First-principles data

MgO (space group P42/mnm) / GW (G0W0 from PBEsol) / theoretical band gap 5.66 eV; vs measured: MgO (magnesia, Fm-3m): band gap 7.8 eV
ordered ZrSe0.75S0.25 (space group #221) / GGA-PBE / density 6.590 g/cm³ / average nearest-neighbour interatomic distance 2.713 Å / lattice parameter along the a axis 5.426 Å / mean Zr-site bond distance (CN = 6) 2.713 Å